Rb2Er2TeS6 (C2/m, monoclinic) by r2SCAN+rVV10 (remark: 4f levels left out) => energy above hull 13 meV/atom, density 4.41 g/cm³
AgCu3F9 (P21) by r2SCAN+U => mean Bader charge (Ag) 1.29 e, mean Bader charge (Cu) 1.58 e, mean Bader charge (F) -0.67 e
LiMgPO4 (Pnma) by hybrid DFT (HSE06) => computed band gap 7.60 eV
CaRh5Sb2 (Immm, orthorhombic) by DFT (r2SCAN) => elastic constant (C44) 40.6 GPa, elastic constant (C55) 77.2 GPa, elastic constant (C66) 43.9 GPa
Ag7CoF12 (P-1, triclinic) by r2SCAN+U => energy above hull 8 meV/atom, density 6.22 g/cm³
HfTi2Pd9 (P4/mmm, tetragonal) by DFT (r2SCAN) => field gradient Vzz (Hf) -0.52 ×10²¹ V/m², field gradient's asymmetry (Hf) 0.00, quadrupole coupling size (Hf) 42.3 MHz, highest NQR line (Hf) 9.07 MHz, field gradient Vzz (Ti) 0.41 ×10²¹ V/m², field gradient's asymmetry (Ti) 0.00
Cu2ZrTeSeS (C2/m) by r2SCAN shifted to the HSE06 gap => computed onset above band gap 0.33 eV, onset of direct absorption at 10 per μm 1.92 eV, direct absorption at 589 nm 13 per μm, efficiency of an ideal solar cell 0.5 μm thick by direct absorption 18.5 %
ScMgRh4Al2 (P4/mmm, tetragonal) by DFT (r2SCAN) => states at the Fermi level 0.21 per eV per atom
Fe2Ni2PdPt2 (C2/m, monoclinic) by hybrid DFT (HSE06) => computed band gap 0.00 eV
CdFeCr4S8 (F-43m) by DFT (r2SCAN) => mean electron mass 1.40 m_e
Ni4PdAlAs (P4/mmm, tetragonal) by DFT (r2SCAN) => interband ε2 (3 eV) 12, interband ε2 (5 eV) 5.9
TiMoAl2 (P4/mmm) by DFT (r2SCAN) => interband ε2 (3 eV) 15, interband ε2 (5 eV) 7.5
C12H12ClNO2S3 (P-1, triclinic) by r2SCAN+rVV10 => quadrupole coupling size (Cl) 67.7 MHz, highest NQR line (Cl) 34.0 MHz
MnCr2TiO6 (R3, rhombohedral) by r2SCAN+U => elastic constant (C11) 342 GPa, elastic constant (C12) 162 GPa, elastic constant (C13) 144 GPa, elastic constant (C33) 297 GPa, elastic constant (C44) 98.3 GPa, elastic constant (C14) -3.1 GPa
Co2HfIn (Fm-3m) by DFT (r2SCAN) => plasma frequency 3.74 eV, rms Fermi velocity 5.54 ×10⁵ m/s, resistivity times mean free path 20.3 ×10⁻¹⁶ Ω m²
ScMo5 (C2/m) by DFT (r2SCAN) => nearest neighbours (Mo–Mo) 2.63 Å, nearest neighbours (Sc–Mo) 2.82 Å
YWO4Cl (C2/m) by hybrid DFT (HSE06) => computed band gap 4.53 eV
KTiF4 (Pnma) by r2SCAN+U => field gradient Vzz (Ti) 3.33 ×10²¹ V/m², field gradient's asymmetry (Ti) 0.03, quadrupole coupling size (Ti) 19.9 MHz, highest NQR line (Ti) 4.26 MHz
MnIr4CuGa2 (P4/mmm) by DFT (r2SCAN) => states at the Fermi level per eV per atom of its element (Mn 3d) 0.44, states at the Fermi level per eV per atom of its element (Ir 5d) 0.56, states at the Fermi level per eV per atom of its element (Cu 3d) 0.31, states at the Fermi level per eV per atom of its element (Ga 4s) 0.018, states at the Fermi level per eV per atom of its element (Ga 4p) 0.11
Ca4AgGa (P4/mmm, tetragonal) by DFT (r2SCAN) => states at the Fermi level per eV per atom of its element (Ca 3d) 0.71, states at the Fermi level per eV per atom of its element (Ag 4d) 0.038, states at the Fermi level per eV per atom of its element (Ga 4s) 0.031, states at the Fermi level per eV per atom of its element (Ga 4p) 0.66
Ni2MnGa (I4/mmm, tetragonal) by DFT (r2SCAN) => volume 12.0 Å³/atom
BaZnGeSe4 (Ama2, orthorhombic) by r2SCAN+rVV10 shifted to the HSE06 gap => computed onset above band gap 0.69 eV, onset of direct absorption at 10 per μm 3.44 eV, direct absorption at 589 nm 0.00 per μm, efficiency of an ideal solar cell 0.5 μm thick by direct absorption 3.0 %
BaCaMgAs2 (Cmc2_1, orthorhombic) by r2SCAN+rVV10 => hole mass (along c) 0.20 m_e, hole mass (along b) 1.1 m_e, hole mass (along a) 1.1 m_e
Cu5Al (C2/m) by DFT (r2SCAN) => elastic constant (C11) 228 GPa, elastic constant (C12) 142 GPa, elastic constant (C13) 95.8 GPa, elastic constant (C22) 181 GPa, elastic constant (C23) 140 GPa, elastic constant (C33) 228 GPa